Calculated properties

monoclinic K2SnHfTeSe3 [Pm, No. 6] / DFT-r2SCAN / formation energy from the elements -1.19 eV/atom
rhombohedral In4AlAs3Sb2 [R3m, No. 160], +0.75% isotropic strain within the (0001) plane / DFT-r2SCAN / (0001) out-of-plane strain -0.422 %
4H-Ag, -2% isotropic strain within the (0001) plane / optB88-vdW (remark: without LO-TO splitting) / highest-frequency Γ mode without LO–TO splitting 183 cm^-1
tetragonal Mg3YAu4 [P4/mmm, No. 123] / DFT-HSE06 / average DOS within approximately ±0.2 eV of the Fermi level 0.353 states/eV per atom
BeZn3S4 [P-4m2] / TASK / direction-averaged hole mass m_h (harmonic mean) 0.485 mₑ
tetragonal LaSc2InN4 [P4/mmm, No. 123], same cell size and shape as YSc2InN4 / mTASK / calculated energy gap 0.00 eV
monoclinic NaHS [P21/m, No. 11], same cell size and shape as NaHSe / DFT-HSE06 / calculated minimum vertical band gap 3.960 eV
Er2PdAg [P4/mmm] / PET-OMat-S (machine-learned potential) / bulk elastic modulus 77 GPa
orthorhombic Sc2Ni2Pb [Immm, No. 71] / r2SCAN+rVV10 / average DOS within approximately ±0.2 eV of the Fermi level 0.534 states/eV per atom
FeNi4 [Immm] / EAM (force field) / lowest zone-center optical phonon frequency (negative if imaginary) 117.4 cm^-1
RbCoF6 [R-3m], on the lattice of RbIrF6 / DFT-PBEsol / lowest zone-center optical phonon frequency (negative if imaginary) 14.40 cm^-1
tetragonal Fe2Pd3Au [P4/mmm, No. 123] / EAM (force field) / Voigt–Reuss–Hill shear modulus 44.11 GPa / E_Hill 121.8 GPa / stiffness matrix element C11 256.8 GPa / stiffness matrix element C12 123.1 GPa / stiffness matrix element C13 159.3 GPa / stiffness matrix element C33 169.4 GPa
Li2MgI4 [Cmmm], on the lattice of Li2CdI4 / DFT-PBEsol / static dielectric constant ε_0 11.2
tetragonal ZnCdO2 [P4/mmm, No. 123] / PBEsol+U (remark: without LO-TO splitting) / highest-frequency Γ mode without LO–TO splitting 515 cm^-1
tetragonal IrSn2 [I4/mcm, No. 140] / DFT-PBEsol / formation energy from the elements -0.26 eV/atom
SiP [P-3m1], +1% biaxial strain in the (0001) plane, other dimensions held / PET-OMat-S+D3(BJ) (machine-learned potential) / strain-induced change in total energy 2.494 meV per atom / mean in-plane stress (negative in compression) 2.047 GPa
HfZr2SnC4 [P3m1] / PET-OMAD-S (machine-learned potential) (remark: without LO-TO splitting) / highest-frequency Γ mode without LO–TO splitting 649 cm^-1
tetragonal Cs3RbTe2 [P-4m2, No. 115] / DFT-PBEsol / lowest zone-center optical phonon frequency (negative if imaginary) 38.02 cm^-1 / orientationally averaged electronic relative permittivity ε_r,∞ 3.625 / long-wavelength index of refraction (isotropic average) 1.904 / optical birefringence (extraordinary minus ordinary) 0.001
orthorhombic MgTiO3 [Cmcm, No. 63] / TASK / direction-averaged hole mass m_h (harmonic mean) 0.806 mₑ
triclinic MoN2F4 [P-1, No. 2], uniaxial [100] strain of +0.8% / LDA+SOC / net magnetic moment μ 0.28 μB per atom
AgZn2AlTe4 [I-42m], at 1.5 GPa / DFT-HSE06 (remark: without LO-TO splitting) / highest-frequency Γ mode without LO–TO splitting 326 cm^-1
tetragonal Mn3Fe2 [P4/mmm, No. 123] / MEAM (force field) / Voigt–Reuss–Hill shear modulus 65.99 GPa / E_Hill 172.7 GPa / stiffness matrix element C11 197.7 GPa / stiffness matrix element C12 127.6 GPa / stiffness matrix element C13 126.3 GPa / stiffness matrix element C33 198.2 GPa
monoclinic InAl3P4 [Cm, No. 8] / PBE0+SOC / calculated minimum vertical band gap 3.106 eV
tetragonal YScGa2N4 [P4mm, No. 99] / LC-ωPBE / calculated energy gap 6.34 eV
Cd3HgZn2Te6 [Cm] / DFT-PBEsol / average volume per atom 32.0 A^3/atom
rhombohedral CaSnSe2 [R-3m, No. 166] / WC (remark: doubtful: it includes the strain energy of another functional's geometry) / formation energy from the elements -1.20 eV/atom
orthorhombic CoCuAu8 [Cmmm, No. 65] / DFT-r2SCAN (remark: not the ground state) / mass density 17.15 g/cm³ / mean NN distance 2.751 Å / cell length a 3.980 Å / unit cell dimension b 20.12 Å / c lattice constant 4.106 Å / average distance from the Au site to its 12 nearest neighbors 2.882 Å
trigonal Ge5SnS5Te [P3m1, No. 156], -3.6% isotropic strain within the (0001) plane / rVV10 / (0001) out-of-plane strain 5.595 %
monoclinic Cd3ZnHgSe4Te [Cm, No. 8] / vdW-DF (remark: doubtful: it includes the strain energy of another functional's geometry) / formation energy from the elements -0.51 eV/atom
L12-ordered Fe3Pt / DFT-r2SCAN / net magnetic moment μ 2.33 μB per atom [measured: saturation moment per atom = 2.24 μB (Cu3Au type, 0 K, ordered state)]
tetragonal W2C [I4/mcm, No. 140] / DFT-PBEsol (remark: without LO-TO splitting) / highest-frequency Γ mode without LO–TO splitting 627 cm^-1
Heusler ScPd2Sn [Fm-3m] / TM / average DOS within approximately ±0.2 eV of the Fermi level 0.462 states/eV per atom / Fermi velocity averaged over the Fermi surface 5.067 10⁵ m/s